Calculated properties

gamma-MgH2 (Pbcn) by the RPA on two polymorphs → RPA correction to the energy relative to the starting structure 0.0 meV per atom, RPA energy relative to the starting structure 0.0 meV per atom, RPA lowering of the energy relative to the starting structure 0.0 meV per atom